Calculated properties

When randomly placed Cr atoms on Ti sites in TiSi2 (space group Fddd) (2.9 per 100 lattice sites, or 9% of the Ti sites) is calculated with PBEsol, the minimum Cr–Cr nearest-neighbor distance is 3.18 Å, the d$_{min}$(Cr–Ti) is 3.13 Å, the d$_{min}$(Cr–Si) is 2.46 Å, the minimum Ti–Ti nearest-neighbor distance is 3.11 Å, the d$_{min}$(Ti–Si) is 2.50 Å and the minimum Si–Si nearest-neighbor distance is 2.46 Å.